First-principles data

Calculations on In2SeS in Pm (Pm order with 56% unlike pairs) with PET-MAD-S 1.6+D3(BJ) (machine-learned potential) yield a volume of 28 Å³ per atom. Calculations on trigonal Zn3Sn5S7Se in P3m1 with PET-OMat-S (machine-learned potential) yield a volume of 29 Å³ per atom. Calculations on orthorhombic VTiO4 in Pmn21 with SevenNet-0 (machine-learned potential) yield a volume of 17 Å³ per atom. Calculations on trigonal TaSi5C6 in P3m1 (+2% (0001) biaxial strain) with r2SCAN+rVV10 yield a density of states within about 0.4 eV of the Fermi level of 0.147 states/eV per atom.